Computed values

Crystal, Symmetry, System, Functional, Result
Cu2GeSeS2, Cmc21, temperature: 1200, "PET-MAD, by classical dynamics at 300 K", "linear CTE at room temperature (MD, universal potential) 13.8 10⁻⁶/K"
monoclinic TiSn9O20, C2/m, -, DFT-r2SCAN, G 100 GPa; elastic modulus 259 GPa
(001) D0a TiCu3 surface, -, -, DFT-r2SCAN, specific surface energy 1.9 J m-2
Li5NbO5, C2/m, -, DFT-r2SCAN, calculated band gap 3.6 eV
orthorhombic LiFeGeO4, Imma, -, DFT-HSE06, calculated direct gap Eg^dir 3.50 eV; crystal density 4.67 g/cm^3; energy relative to the most stable decomposition products 23 meV per atom
rhombohedral In2Te2Se, R-3m, -, r2SCAN+rVV10, cell volume per atom 29 Å3/atom
tetragonal In2SnTe, I-42d, start: HSE06, G0W0@HSE06 with spin-orbit coupling, "classification margin from one-shot GW 0.17 eV; E_inv (G0W0, negative for inverted bands) 0.17 eV"
Zr2Ni2Sn, P4/mbm, -, DFT-r2SCAN, magnetic moment per atom 0.0 Bohr magnetons per atom
AlTiN2, R-3m, -, DFT-r2SCAN, formation energy from the elements -1.6 eV atom⁻¹
WC-type OsB, -, -, "r2SCAN, quasi-harmonic to first order", "mean linear thermal expansion coefficient at room temperature from r2SCAN 4.5 10⁻⁶/K; mean linear CTE (300–1000 K, r2SCAN) 5.6 10⁻⁶/K; r2SCAN Grüneisen parameter γ at room temperature 1.65; thermal pressure coefficient αK_T at room temperature calculated with r²SCAN 4.90 MPa/K"
Sr3TiVO7, I4mm, -, r2SCAN+U, crystal density 5.13 g/cm^3; energy relative to the most stable decomposition products 4 meV per atom
(11-1) monoclinic Ca2Pt2Ge surface, C2/c, -, DFT-r2SCAN, specific surface energy 0.9 J m-2